Calculations on rhombohedral CaCrF6 in R-3 with DFT (PBEsol) yield a magnetization M of 0.2 Bohr magnetons per atom.